RPBE run on lead grain-boundary diffusion along the CSL Σ5 (310)[001] symmetric tilt boundary in face-centred cubic rhodium (remark: the same calculation in r2SCAN missed its lab check) finished: energy barrier for migration along [001] of the pair formed by Pb on a Rh site and a Rh vacancy = 1.48 eV, energy barrier for migration along [13̄0] of the pair formed by Pb on a Rh site and a Rh vacancy = 1.66 eV, Pb interstitial(cy) migration barrier along [001] = 1.34 eV